{"compound": "InGaZnO4 in the amorphous state", "system": "Zn atom (bonded to 4 O; 3.44 Å from the defect) at interstitial H (charge -1; as H on metal; nearest metals Zn at 1.6 Å, Zn at 1.7 Å, Zn at 3.0 Å, Ga at 3.1 Å and Zn at 3.2 Å)", "method": "r²SCAN", "remark": "such values missed their lab check; a learned potential made the glass; usually not the lowest form at this charge", "nuclear quadrupole coupling constant C_Q of ⁶⁷Zn [MHz]": -19.3, "electric field gradient asymmetry parameter": 0.67}